First-principles data

Formula	Space group	Theory	Remark	E_mix (ref. ZrAgIn and TiAgIn, both F-43m) [meV/atom]
ZrTiAg2In2	P-4m2	BLYP	doubtful: it includes the strain energy of another functional's geometry	7.122